First-principles data

LAK + Boltzmann transport with a constant relaxation time predicts that Y3Ni4B4C3 (I4/mmm) (r2SCAN structure) (remark: the same calculation in r2SCAN missed its lab check on Hall coefficients for a constant mean free path) has a low-field Hall coefficient R0 for H ∥ a at T = 295 K of -5.58 ×10⁻¹⁰ m³/C, an initial slope dρ_H/dB of the ordinary Hall resistivity at 295 K for B ∥ c (negative if electron-like) of -5.26 ×10⁻¹⁰ m³/C and a low-field ordinary Hall constant at 295 K, averaged over field directions (positive if hole-like) of -5.47 ×10⁻¹⁰ m³/C. r2SCAN + Boltzmann transport with a constant relaxation time predicts that stage-1 potassium graphite (r2SCAN structure, axes a < b < c) (remark: this method missed its lab check on Hall coefficients for a constant mean free path; a component's sign depends on the scattering that is assumed; so anisotropic that a polycrystal's value can lie far from the mean) has a low-field Hall coefficient R0 for H ∥ a at T = 295 K of -6.54 ×10⁻¹⁰ m³/C, a low-field Hall coefficient R0 for H ∥ b at T = 295 K of 2.15 ×10⁻¹⁰ m³/C, an initial slope dρ_H/dB of the ordinary Hall resistivity at 295 K for B ∥ c (negative if electron-like) of 2.00 ×10⁻¹⁰ m³/C and a low-field ordinary Hall constant at 295 K, averaged over field directions (positive if hole-like) of -0.799 ×10⁻¹⁰ m³/C. LAK + Boltzmann transport with a constant mean free path predicts that NbPd2 (Immm) (r2SCAN structure, axes a < b < c) (remark: the same calculation in r2SCAN missed its lab check; the mean Hall coefficient's sign depends on the scattering that is assumed; so anisotropic that a polycrystal's value can lie far from the mean) has a low-field Hall coefficient R0 for H ∥ a at T = 295 K of -0.980 ×10⁻¹⁰ m³/C, a low-field Hall coefficient R0 for H ∥ b at T = 295 K of -1.15 ×10⁻¹⁰ m³/C, an initial slope dρ_H/dB of the ordinary Hall resistivity at 295 K for B ∥ c (negative if electron-like) of 1.02 ×10⁻¹⁰ m³/C and a low-field ordinary Hall constant at 295 K, averaged over field directions (positive if hole-like) of -0.371 ×10⁻¹⁰ m³/C. HSE06 + Boltzmann transport with a constant relaxation time predicts that YAgSb2 (P4/nmm) (r2SCAN structure) (remark: the same calculation in r2SCAN missed its lab check on Hall coefficients for a constant mean free path; a component's sign depends on the scattering that is assumed; may not be converged; so anisotropic that a polycrystal's value can lie far from the mean) has a low-field Hall coefficient R0 for H ∥ a at T = 295 K of -25.3 ×10⁻¹⁰ m³/C, an initial slope dρ_H/dB of the ordinary Hall resistivity at 295 K for B ∥ c (negative if electron-like) of -1.24 ×10⁻¹⁰ m³/C and a low-field ordinary Hall constant at 295 K, averaged over field directions (positive if hole-like) of -17.3 ×10⁻¹⁰ m³/C. r2SCAN + Boltzmann transport with a constant mean free path gives Sc3SnB (Pm-3m) (r2SCAN structure) (remark: this method missed its lab check; the mean Hall coefficient's sign depends on the scattering that is assumed; the bands' parts of the mean Hall coefficient nearly cancel, so unequal scattering could change even its sign) a 295 K ordinary Hall coeff. (low field, − for electrons, + for holes) of 4.22 ×10⁻¹⁰ m³/C. r2SCAN + Boltzmann transport with a constant mean free path gives SrCdGe (Pnma) (r2SCAN structure, axes b < a < c) (remark: this method missed its lab check; its Fermi surface is small, so slight doping could change this greatly; the mean Hall coefficient's sign depends on the scattering that is assumed; the bands' parts of the mean Hall coefficient nearly cancel, so unequal scattering could change even its sign) a low-field Hall coefficient R0 for H ∥ a at T = 295 K of -21.7 ×10⁻¹⁰ m³/C, a low-field Hall coefficient R0 for H ∥ b at T = 295 K of -37.6 ×10⁻¹⁰ m³/C, an initial slope dρ_H/dB of the ordinary Hall resistivity at 295 K for B ∥ c (negative if electron-like) of -28.7 ×10⁻¹⁰ m³/C and a low-field ordinary Hall constant at 295 K, averaged over field directions (positive if hole-like) of -29.3 ×10⁻¹⁰ m³/C. LAK + Boltzmann transport with a constant relaxation time predicts that Nb2OsB2 (P4/mnc) (r2SCAN structure) (remark: the same calculation in r2SCAN missed its lab check on Hall coefficients for a constant mean free path) has a low-field Hall coefficient R0 for H ∥ a at T = 295 K of 4.52 ×10⁻¹⁰ m³/C, an initial slope dρ_H/dB of the ordinary Hall resistivity at 295 K for B ∥ c (negative if electron-like) of -7.83 ×10⁻¹⁰ m³/C and a low-field ordinary Hall constant at 295 K, averaged over field directions (positive if hole-like) of 0.403 ×10⁻¹⁰ m³/C. HSE06 + Boltzmann transport with a constant relaxation time gives 6R-calcium disilicide (r2SCAN structure) (remark: the same calculation in r2SCAN missed its lab check on Hall coefficients for a constant mean free path; so anisotropic that a polycrystal's value can lie far from the mean) a low-field Hall coefficient R0 for H ∥ a at T = 295 K of 14.6 ×10⁻¹⁰ m³/C, an initial slope dρ_H/dB of the ordinary Hall resistivity at 295 K for B ∥ c (negative if electron-like) of -10.5 ×10⁻¹⁰ m³/C and a low-field ordinary Hall constant at 295 K, averaged over field directions (positive if hole-like) of 6.27 ×10⁻¹⁰ m³/C. r2SCAN + Boltzmann transport with a constant mean free path gives V3PN (Cmcm) (r2SCAN structure, axes a < c < b) (remark: this method missed its lab check) a low-field Hall coefficient R0 for H ∥ a at T = 295 K of -0.276 ×10⁻¹⁰ m³/C, a low-field Hall coefficient R0 for H ∥ b at T = 295 K of -1.75 ×10⁻¹⁰ m³/C, an initial slope dρ_H/dB of the ordinary Hall resistivity at 295 K for B ∥ c (negative if electron-like) of -2.92 ×10⁻¹⁰ m³/C and a low-field ordinary Hall constant at 295 K, averaged over field directions (positive if hole-like) of -1.65 ×10⁻¹⁰ m³/C. r2SCAN+SOC + Boltzmann transport with a constant mean free path predicts that LaRu4B4 (P42/n) (r2SCAN structure) (remark: the same calculation in r2SCAN missed its lab check) has a low-field Hall coefficient R0 for H ∥ a at T = 295 K of 6.17 ×10⁻¹⁰ m³/C, an initial slope dρ_H/dB of the ordinary Hall resistivity at 295 K for B ∥ c (negative if electron-like) of 1.75 ×10⁻¹⁰ m³/C and a low-field ordinary Hall constant at 295 K, averaged over field directions (positive if hole-like) of 4.70 ×10⁻¹⁰ m³/C. HSE06 + Boltzmann transport with a constant relaxation time gives CaIrIn4 (Pmma) (r2SCAN structure, axes b < c < a) (remark: the same calculation in r2SCAN missed its lab check on Hall coefficients for a constant mean free path) a low-field Hall coefficient R0 for H ∥ a at T = 295 K of 8.73 ×10⁻¹⁰ m³/C, a low-field Hall coefficient R0 for H ∥ b at T = 295 K of 9.56 ×10⁻¹⁰ m³/C, an initial slope dρ_H/dB of the ordinary Hall resistivity at 295 K for B ∥ c (negative if electron-like) of 8.25 ×10⁻¹⁰ m³/C and a low-field ordinary Hall constant at 295 K, averaged over field directions (positive if hole-like) of 8.85 ×10⁻¹⁰ m³/C. HSE06 + Boltzmann transport with a constant relaxation time gives YAuSi (P63/mmc) (r2SCAN structure) (remark: the same calculation in r2SCAN missed its lab check on Hall coefficients for a constant mean free path; the mean Hall coefficient's sign depends on the scattering that is assumed) a low-field Hall coefficient R0 for H ∥ a at T = 295 K of 2.69 ×10⁻¹⁰ m³/C, an initial slope dρ_H/dB of the ordinary Hall resistivity at 295 K for B ∥ c (negative if electron-like) of 21.8 ×10⁻¹⁰ m³/C and a low-field ordinary Hall constant at 295 K, averaged over field directions (positive if hole-like) of 9.05 ×10⁻¹⁰ m³/C. r2SCAN+SOC + Boltzmann transport with a constant mean free path gives Ba2N (R-3m) (r2SCAN structure) (remark: the same calculation in r2SCAN missed its lab check; without dispersion, so weakly bound layers or chains may lie too far apart; so anisotropic that a polycrystal's value can lie far from the mean) a low-field Hall coefficient R0 for H ∥ a at T = 295 K of -17.6 ×10⁻¹⁰ m³/C, an initial slope dρ_H/dB of the ordinary Hall resistivity at 295 K for B ∥ c (negative if electron-like) of -3.23 ×10⁻¹⁰ m³/C and a low-field ordinary Hall constant at 295 K, averaged over field directions (positive if hole-like) of -12.8 ×10⁻¹⁰ m³/C. HSE06 + Boltzmann transport with a constant mean free path predicts that rock-salt YAs (Fm-3m) (r2SCAN structure) (remark: the same calculation in r2SCAN missed its lab check; the mean Hall coefficient's sign depends on the scattering that is assumed) has a 295 K ordinary Hall coeff. (low field, − for electrons, + for holes) of -23.2 ×10⁻¹⁰ m³/C. PBEsol + Boltzmann transport with a constant mean free path gives ThCr2Si2-type SrPd2Sb2 (I4/mmm) (r2SCAN structure) (remark: the same calculation in r2SCAN missed its lab check) a low-field Hall coefficient R0 for H ∥ a at T = 295 K of 1.54 ×10⁻¹⁰ m³/C, an initial slope dρ_H/dB of the ordinary Hall resistivity at 295 K for B ∥ c (negative if electron-like) of -1.00 ×10⁻¹⁰ m³/C and a low-field ordinary Hall constant at 295 K, averaged over field directions (positive if hole-like) of 0.693 ×10⁻¹⁰ m³/C. PBEsol + Boltzmann transport with a constant relaxation time gives V2AlC MAX phase (P63/mmc) (r2SCAN structure) (remark: the same calculation in r2SCAN missed its lab check on Hall coefficients for a constant mean free path; a component's sign depends on the scattering that is assumed; so anisotropic that a polycrystal's value can lie far from the mean) a low-field Hall coefficient R0 for H ∥ a at T = 295 K of -2.48 ×10⁻¹⁰ m³/C, an initial slope dρ_H/dB of the ordinary Hall resistivity at 295 K for B ∥ c (negative if electron-like) of 0.379 ×10⁻¹⁰ m³/C and a low-field ordinary Hall constant at 295 K, averaged over field directions (positive if hole-like) of -1.53 ×10⁻¹⁰ m³/C. r2SCAN + Boltzmann transport with a constant relaxation time predicts that Zr5Pb3Sn (P63/mcm) (r2SCAN structure) (remark: this method missed its lab check on Hall coefficients for a constant mean free path; so anisotropic that a polycrystal's value can lie far from the mean) has a low-field Hall coefficient R0 for H ∥ a at T = 295 K of -2.52 ×10⁻¹⁰ m³/C, an initial slope dρ_H/dB of the ordinary Hall resistivity at 295 K for B ∥ c (negative if electron-like) of 7.54 ×10⁻¹⁰ m³/C and a low-field ordinary Hall constant at 295 K, averaged over field directions (positive if hole-like) of 0.832 ×10⁻¹⁰ m³/C. LAK + Boltzmann transport with a constant mean free path predicts that zirconium ruthenium phosphide (Pnma) (r2SCAN structure, axes b < a < c) (remark: the same calculation in r2SCAN missed its lab check) has a low-field Hall coefficient R0 for H ∥ a at T = 295 K of -1.05 ×10⁻¹⁰ m³/C, a low-field Hall coefficient R0 for H ∥ b at T = 295 K of 0.533 ×10⁻¹⁰ m³/C, an initial slope dρ_H/dB of the ordinary Hall resistivity at 295 K for B ∥ c (negative if electron-like) of -0.131 ×10⁻¹⁰ m³/C and a low-field ordinary Hall constant at 295 K, averaged over field directions (positive if hole-like) of -0.215 ×10⁻¹⁰ m³/C. r2SCAN+SOC + Boltzmann transport with a constant mean free path predicts that LaBi (Fm-3m) (r2SCAN structure) (remark: the same calculation in r2SCAN missed its lab check; without dispersion, so weakly bound layers or chains may lie too far apart; the mean Hall coefficient's sign depends on the scattering that is assumed) has a 295 K ordinary Hall coeff. (low field, − for electrons, + for holes) of -31.9 ×10⁻¹⁰ m³/C. PBEsol + Boltzmann transport with a constant mean free path gives shandite-type Rh3Pb2S2 (r2SCAN structure) (remark: the same calculation in r2SCAN missed its lab check) a low-field Hall coefficient R0 for H ∥ a at T = 295 K of -6.46 ×10⁻¹⁰ m³/C, an initial slope dρ_H/dB of the ordinary Hall resistivity at 295 K for B ∥ c (negative if electron-like) of -2.36 ×10⁻¹⁰ m³/C and a low-field ordinary Hall constant at 295 K, averaged over field directions (positive if hole-like) of -5.09 ×10⁻¹⁰ m³/C. LAK + Boltzmann transport with a constant mean free path predicts that LaAlSi2 (P-3m1) (r2SCAN structure) (remark: the same calculation in r2SCAN missed its lab check; so anisotropic that a polycrystal's value can lie far from the mean) has a low-field Hall coefficient R0 for H ∥ a at T = 295 K of -14.2 ×10⁻¹⁰ m³/C, an initial slope dρ_H/dB of the ordinary Hall resistivity at 295 K for B ∥ c (negative if electron-like) of -12.4 ×10⁻¹⁰ m³/C and a low-field ordinary Hall constant at 295 K, averaged over field directions (positive if hole-like) of -13.6 ×10⁻¹⁰ m³/C. r2SCAN+SOC + Boltzmann transport with a constant mean free path gives B2 LaTl (r2SCAN structure) (remark: the same calculation in r2SCAN missed its lab check; the mean Hall coefficient's sign depends on the scattering that is assumed) a 295 K ordinary Hall coeff. (low field, − for electrons, + for holes) of 3.06 ×10⁻¹⁰ m³/C. PBEsol + Boltzmann transport with a constant relaxation time gives Pd2Zn (Pnma) (r2SCAN structure, axes b < a < c) (remark: the same calculation in r2SCAN missed its lab check on Hall coefficients for a constant mean free path) a low-field Hall coefficient R0 for H ∥ a at T = 295 K of -3.09 ×10⁻¹⁰ m³/C, a low-field Hall coefficient R0 for H ∥ b at T = 295 K of -1.86 ×10⁻¹⁰ m³/C, an initial slope dρ_H/dB of the ordinary Hall resistivity at 295 K for B ∥ c (negative if electron-like) of 0.557 ×10⁻¹⁰ m³/C and a low-field ordinary Hall constant at 295 K, averaged over field directions (positive if hole-like) of -1.46 ×10⁻¹⁰ m³/C. HSE06 + Boltzmann transport with a constant relaxation time gives Zr5Al3C (P63/mcm) (r2SCAN structure) (remark: the same calculation in r2SCAN missed its lab check on Hall coefficients for a constant mean free path; so anisotropic that a polycrystal's value can lie far from the mean) a low-field Hall coefficient R0 for H ∥ a at T = 295 K of -4.89 ×10⁻¹⁰ m³/C, an initial slope dρ_H/dB of the ordinary Hall resistivity at 295 K for B ∥ c (negative if electron-like) of 16.7 ×10⁻¹⁰ m³/C and a low-field ordinary Hall constant at 295 K, averaged over field directions (positive if hole-like) of 2.32 ×10⁻¹⁰ m³/C.